First-principles data

rutile TaO2 (space group P42/mnm) by DFT-r2SCAN -> lattice constant a 4.961 Å, lattice constant c 2.855 Å, density 10.06 g/cm³, mean distance to the nearest neighbour 2.003 Å, shortest distance from Ta to another atom 2.003 Å; vs experiment: a = 4.71, c = 3.06 Å (rutile), density = 10 g/cm³ (tetragonal, 298 K)
rhombohedral HfTi3C3Si (space group #160), +1% uniaxial strain along [0001] by DFT-r2SCAN -> lattice constant a 3.135 Å, lattice constant c 34.83 Å, density 6.487 g/cm³, mean distance to the nearest neighbour 2.219 Å, shortest distance from Ti to its first shell of neighbours 2.101 Å, longest distance from Ti to its first shell of neighbours 2.251 Å
orthorhombic TiNb3Ga4 (space group #25), +3% biaxial strain in the (001) plane by DFT-r2SCAN -> lattice constant a 3.634 Å, lattice constant b 3.859 Å, lattice constant c 9.739 Å, density 7.362 g/cm³, mean distance to the nearest neighbour 2.567 Å, shortest distance from Nb to its first shell of neighbours 2.632 Å
trigonal PdPt2NiGe2 (space group #156), at 4.5 GPa by DFT-r2SCAN -> lattice constant a 3.989 Å, lattice constant c 6.394 Å, density 13.21 g/cm³, mean distance to the nearest neighbour 2.436 Å, shortest distance from Ni to its first shell of neighbours 2.365 Å, longest distance from Ni to its first shell of neighbours 2.747 Å
monoclinic TaNbN (space group #8), -0.75% biaxial strain in the (001) plane by DFT-r2SCAN -> lattice constant a 5.259 Å, lattice constant b 9.112 Å, lattice constant c 4.990 Å, density 11.99 g/cm³, mean distance to the nearest neighbour 2.146 Å, shortest distance from Ta to its first shell of neighbours 2.135 Å
triclinic C20H10N4O2 (space group #2), at 4 GPa by r2SCAN+D3(BJ) -> lattice constant a 3.428 Å, lattice constant b 6.306 Å, lattice constant c 14.29 Å, density 1.841 g/cm³, mean distance to the nearest neighbour 1.168 Å, shortest distance from H to its first shell of neighbours 1.033 Å
tetragonal Pb2RuTaO6 (space group #123), -2% biaxial strain in the (110) plane by DFT-r2SCAN -> lattice constant a 4.021 Å, lattice constant c 7.861 Å, density 10.36 g/cm³, mean distance to the nearest neighbour 2.115 Å, shortest distance from Pb to its first shell of neighbours 2.656 Å, longest distance from Pb to its first shell of neighbours 2.977 Å
In2Ge2S7 (space group Fd-3m), at 2 GPa by DFT-r2SCAN -> lattice constant a 12.08 Å, density 4.517 g/cm³, mean distance to the nearest neighbour 2.435 Å, shortest distance from In to its first shell of neighbours 2.615 Å, longest distance from In to its first shell of neighbours 2.925 Å, change in volume -2.219 %
NbWRu2Co2 (space group Imm2) by DFT-r2SCAN -> lattice constant a 4.748 Å, lattice constant b 5.100 Å, lattice constant c 6.875 Å, density 11.91 g/cm³, mean distance to the nearest neighbour 2.534 Å
CsK2RhO2 (space group I4/mmm), +1% biaxial strain in the (001) plane by DFT-HSE06 -> lattice constant a 5.441 Å, lattice constant c 9.865 Å, density 3.934 g/cm³, mean distance to the nearest neighbour 2.376 Å, shortest distance from Cs to its first shell of neighbours 3.056 Å, longest distance from Cs to its first shell of neighbours 3.056 Å
trigonal MgAl2SnO6 (space group #164) by HSE06+D3 -> lattice constant a 3.070 Å, lattice constant c 13.75 Å, density 4.334 g/cm³, mean distance to the nearest neighbour 1.870 Å
rhombohedral Hf2Nb2WC5 (space group #160), R3m order with 20% unlike pairs by DFT-r2SCAN -> lattice constant a 3.194 Å, lattice constant c 39.04 Å, density 11.36 g/cm³, mean distance to the nearest neighbour 2.244 Å
monoclinic Cu2GeS3, -1% biaxial strain in the (100) plane by DFT-HSE06 -> lattice constant a 6.481 Å, lattice constant b 11.21 Å, lattice constant c 6.371 Å, density 4.472 g/cm³, mean distance to the nearest neighbour 2.235 Å, shortest distance from Ge to its first shell of neighbours 2.181 Å; vs experiment: Cu2GeS3 (Cc): a = 5.3 Å (on the paper's own axes); unstrained Cu2GeS3 (Cc): density = 4.36 g/cm³
tetragonal AgPbSeF (space group #129), -1% biaxial strain in the (001) plane by DFT-HSE06 -> lattice constant a 4.105 Å, lattice constant c 9.616 Å, density 8.466 g/cm³, mean distance to the nearest neighbour 2.663 Å, shortest distance from F to its first shell of neighbours 2.550 Å, longest distance from F to its first shell of neighbours 2.550 Å
monoclinic AlGa3P2As2 (space group #8), at 3 GPa by DFT-r2SCAN -> lattice constant a 12.90 Å, lattice constant b 3.889 Å, lattice constant c 6.732 Å, density 4.474 g/cm³, mean distance to the nearest neighbour 2.359 Å, shortest distance from Al to its first shell of neighbours 2.362 Å
C2N4O4Te3 (space group C2/c), -1.2% uniaxial strain along [010] by HSE06+D3 -> lattice constant a 14.39 Å, lattice constant b 9.032 Å, lattice constant c 9.233 Å, density 3.598 g/cm³, mean distance to the nearest neighbour 1.506 Å, shortest distance from O to its first shell of neighbours 1.227 Å
tetragonal In5P2As3 (space group #119) by DFT-HSE06 -> lattice constant a 4.259 Å, lattice constant c 30.08 Å, density 5.239 g/cm³, mean distance to the nearest neighbour 2.602 Å, shortest distance from P to its first shell of neighbours 2.573 Å, longest distance from P to its first shell of neighbours 2.573 Å
Fe5Pt4Pd (space group Pmmm), at 12 GPa by DFT-PBEsol -> lattice constant a 2.641 Å, lattice constant b 3.653 Å, lattice constant c 13.21 Å, density 15.19 g/cm³, mean distance to the nearest neighbour 2.610 Å, shortest distance from Fe to its first shell of neighbours 2.604 Å
1T-ZrTe2 (space group P-3m1), +1% uniaxial strain along [11-20] by r2SCAN+D3(BJ) -> lattice constant a 3.987 Å, lattice constant c 6.688 Å, density 6.211 g/cm³, mean distance to the nearest neighbour 2.900 Å, shortest distance from Te to its first shell of neighbours 2.900 Å, longest distance from Te to its first shell of neighbours 2.908 Å; vs experiment: unstrained ZrTe2 (P-3m1): density = 6.38 g/cm³; unstrained ZrTe2 (octahedral coordination, P-3m1): a = 3.95, c = 6.63 Å
triclinic PdTe2Br6 (space group #2), at 6 GPa by rVV10 -> lattice constant a 5.007 Å, lattice constant b 6.073 Å, lattice constant c 8.720 Å, density 5.700 g/cm³, mean distance to the nearest neighbour 2.526 Å, shortest distance from Te to its first shell of neighbours 2.526 Å
Al2Ti2O7 (space group C2/c), at 12 GPa by DFT-r2SCAN -> lattice constant a 6.637 Å, lattice constant b 7.324 Å, lattice constant c 9.821 Å, density 3.841 g/cm³, mean distance to the nearest neighbour 1.771 Å, shortest distance from O to its first shell of neighbours 1.753 Å
hexagonal Zr3Pd2NiAl3 (space group #189), +0.5% uniaxial strain along [11-20] by DFT-r2SCAN -> lattice constant a 7.091 Å, lattice constant c 3.524 Å, density 6.757 g/cm³, mean distance to the nearest neighbour 2.637 Å, shortest distance from Ni to its first shell of neighbours 2.463 Å, longest distance from Ni to its first shell of neighbours 2.467 Å
Fe3Zn (space group R-3m), no spin by DFT-r2SCAN -> lattice constant a 2.468 Å, lattice constant c 24.32 Å, density 9.042 g/cm³, mean distance to the nearest neighbour 2.397 Å
tetragonal PuGa (space group #139) by DFT-PBEsol -> lattice constant a 6.227 Å, lattice constant c 8.448 Å, density 12.73 g/cm³, mean distance to the nearest neighbour 2.847 Å